Ni on Si's site in zinc-blende SiGe (F-43m) (an ordered alloy, net spin 1 μB at charge -1 and 2 μB at charge -2) was studied in HISS (remark: the spin is unsure; such values missed their lab check), where its relaxation energy in charge state -1, from the equilibrium geometry of charge state -2 equals 0.10 eV, its Huang–Rhys factor in charge state -1, starting from the geometry of charge state -2 equals 7.2, its effective harmonic phonon energy of the q = -1 potential energy curve in the -1/-2 configuration coordinate diagram equals 14 meV, its relaxation energy in charge state -2, from the equilibrium geometry of charge state -1 equals 0.13 eV, its Huang–Rhys factor in charge state -2, starting from the geometry of charge state -1 equals 9.5 and its effective harmonic phonon energy of the q = -2 potential energy curve in the -1/-2 configuration coordinate diagram equals 14 meV.
the gas-phase dissociative ionization e⁻ + Mo(allyl)(CO)2 → Mo(allyl)(CO) + CO⁺ + 2 e⁻ was studied in PBE0-D3(BJ)//ωB97X-D3(BJ) (remark: not checked against measurements; a ground state's spin is unsure), where its thermochemical onset at 0 K equals 15.91 eV.
Within ωB97M-V//ωB97X-D3(BJ), the gas-phase ion-pair formation e⁻ + SnH(NMe2)2 → SnH(NMe2)⁺ + NMe2⁻ + e⁻ (remark: not checked against measurements) is found to have a thermochemical onset at 0 K of 8.22 eV.
Within RPBE//rev-vdW-DF2, CH3CH2OH* → CH3CHOH* + H* on Ni(111) (remark: not checked against measurements) is found to have a ΔE of reaction with adsorbates at infinite separation of 0.38 eV.
wurtzite GaN with Be on 12.5% of the cation sites and Hf on 12.5% of the cation sites (stress-free, one quasi-random Ga36Be6Hf6N48 cell, single domain) was studied in DFT-r2SCAN (remark: not checked against measurements), where its second-order elastic constant C11 equals 320 GPa, its second-order elastic constant C12 equals 132 GPa, its second-order elastic constant C13 equals 117 GPa, its second-order elastic constant C33 equals 291 GPa and its second-order elastic constant C44 equals 90 GPa.
Within DFT-r2SCAN, bismuth incorporated on the silicon sublattice (Bi(Si)) in low quartz (silicon dioxide) (in the q = +1 charge state) is found to have a mean QTAIM charge q(O) of 4 atoms 2.0 Å from the centre of the defect of -1.25 e, a mean QTAIM charge q(Si) of 4 atoms 3.3 Å from the centre of the defect of 3.22 e, a net Bader charge of one oxygen atom located 3.4 Å from the centre of the defect of -1.62 e, a mean QTAIM charge q(O) of 5 atoms 3.5 Å from the centre of the defect of -1.62 e and a net Bader charge of one oxygen atom located 4.0 Å from the centre of the defect of -1.61 e.
Within DFT-r2SCAN, O at the (10-12)[1-210] symmetric tilt grain boundary in hcp Ti (most stable site, one solute atom per 0.81 nm²) (remark: the host has moments that may be an artifact) is found to have a d_min(O-Ti) at the O solute of 2.05 angstrom and a Voronoi volume V_V of solute O of 8.8 Å³.
a (111) slab in vacuum with 8 cation layers cleaved from bulk cubic HfO2 (space group P-43m) (symmetry-restricted, without adsorbates) was studied in PBEsol on r²SCAN+rVV10 geometries (remark: not checked against measurements), where its energy of the uncleaved crystal above the bulk monoclinic phase (space group P21/c) equals 155.8 meV per cation.
The etch step (*Si)2Si(OH)2 + HF(g) → (*Si)SiF(OH)2 + *SiH (HF breaking the Si-Si back bond; once the site has reacted with 1 H2O) on Si(111) covered by 1 ML H (one per top Si atom) (cell area 1.15 nm²) was studied in RPBE//r²SCAN+rVV10 (remark: r2SCAN+rVV10 missed its lab check on barriers), where its intrinsic activation energy (relative to the adsorbed reactant) equals 1.74 eV, its E_TS relative to the separated reactants equals 1.44 eV and its energy barrier for the back reaction equals 2.16 eV.
the gas-phase dissociative electron attachment e⁻ + GaMe2(StBu) → GaMe(StBu)⁻ + CH3 was studied in PBE0-D3(BJ)//ωB97X-D3(BJ) (remark: not checked against measurements), where its thermochemical onset at 0 K equals 1.50 eV.
Within ωB97M-V//ωB97X-D3(BJ), the dissociative attachment process e + IrOCl4 → O + IrCl4⁻ in the gas phase (remark: not checked against measurements; unsure, as CCSD(T) disagrees) is found to have a thermochemical onset at 0 K of -1.96 eV.
An O atom (bonded to 1 Ga at 1.88 Å, 2 Zn at 1.98 to 2.07 Å and 1 In at 2.23 Å; 6.5 Å into the amorphous InGa3Zn2O8 from the interface) in a stack of a-Al2O3-coated a-InGa3Zn2O8 was studied in r²SCAN ΔSCF on HSE06 geometries (remark: atoms' shifts narrowly missed their lab check; one small model of the interface), where its ΔE_B(O 1s) referenced to the average line position inside the a-InGa3Zn2O8 layer equals 0.61 eV.